We ran PBE on AlGa₂P₃(112̄0) surface in P3m1 (film 3.9 angstroms in thickness) and found that its CBM depth below vacuum is 3.73 eV.
We ran r2SCAN+D3(BJ)-ATM on the neutral Vac_Th defect in N₂SeTh₂ in I4/mmm (25-atom supercell, referenced to the pure elements) (remark: doubtful: it includes the strain energy of another functional's geometry) and found that its energy of formation is 12.99 eV.
We ran rev-vdW-DF2 on a neutral Pt-on-Te antisite in PtSeTe in P3m1 (27-atom cell, from the pure elements) and found that its energy of formation is 0.91 eV.
We ran r2SCAN on Ca₂H₆Os(111) surface in Fm3̄m (film 8.3 angstroms in thickness) (remark: doubtful: it includes the strain energy of another functional's geometry) and found that its surface formation energy is 0.60 J m⁻².
We ran vdW-DF-cx on Cd₂PSbSr(112̄0) surface in P3m1 (film 6.8 angstroms in thickness) and found that its surface formation energy is 0.75 J m⁻².
We ran HSE06@PBE on an atomically thin sheet of platinum ditelluride (PtTe₂) and found that its valence band maximum below the vacuum level is 4.92 eV.
When Cl₂Li₅N(112̄0) surface in R3̄m (film 7.2 angstroms in thickness) is calculated with PBEsol, the CBM depth below vacuum is 1.89 eV.
When iridium oxide (IrO₂) in P4₂/mnm is calculated with PBEsol, the a-axis lattice constant is 4.472 Å and the cell parameter along the c axis is 3.154 Å. Measurements on it find a = 4.49, c = 3.14 Å (rutile).
We ran r2SCAN on the neutral Vac_N defect (site 1 of 5) in Hf₂N₅NbTi₂ in R3m (40-atom supercell, referenced to the pure elements) and found that its energy of formation is 3.14 eV.
We ran PBEsol on the (100) surface of PtNiGeSi in P21 (9.7 Å film) and found that its work function φ is 4.73 eV.
We ran HSE06@PBE on the (11-20) surface of Al2CS in R3m (10.4 Å film) and found that its valence band maximum below the vacuum level is 5.31 eV.
When the Fe_V defect in MoS₄V in P6̄m2 (1 out of 4) is calculated with r2SCAN+D3(BJ) (remark: doubtful), the a-axis lattice constant is 3.154 Å, the cell parameter along the c axis is 12.14 Å, the average distance from the impurity site to the 6 nearest atoms is 2.298 Å and the atomic volume change ΔΩ/Ω0 is -1.141 %.
We ran PBEsol on MgCdZn6O8 in Cm and found that its me* is 0.14 m_e.
We ran PBEsol on orthorhombic platinum silicide(010) surface (film 5.4 angstroms in thickness) and found that its surface formation energy is 1.70 J m⁻².
When a (112̄0)-oriented surface of thallium arsenic selenide (Tl₃AsSe₃) in R3m (film 14.6 angstroms in thickness) is calculated with PBEsol, the calculated minimum direct energy gap is 0.817 eV. When bulk Tl3AsSe3 (R3m) is measured, the band gap is 1.3 eV.
When the C_N defect (site 2 of 6) in Al₂InN₆Sc₂Y in P1 (with 8.33% carbon) is calculated with LDA, the total magnetic moment per cell is 1 Bohr magnetons and the largest on-site spin moment is 0.555 Bohr magnetons.